{"formula": "reduced-density amorphous InGaZnO4 (ρ = 5.24 g cm⁻³)", "case": "O atom (neighbours Ga at 1.89 Å (which has 4 O), Ga at 1.96 Å (4 O), Ga at 2.01 Å (4 O); 1.77 Å from the defect) at an O vacancy (charge +2; the missing O was bonded to 2 Ga and 1 Zn; nearest metals Ga at 1.8 Å, Ga at 2.0 Å, Zn at 2.3 Å, Zn at 3.0 Å and Zn at 3.7 Å)", "xc": "r²SCAN", "remark": "such values missed their lab check; a learned potential made the glass; includes a lasting rearrangement of the glass", "¹⁷O quadrupolar coupling constant C_Q [MHz]": 6.41, "electric-field-gradient (EFG) asymmetry η": 0.67}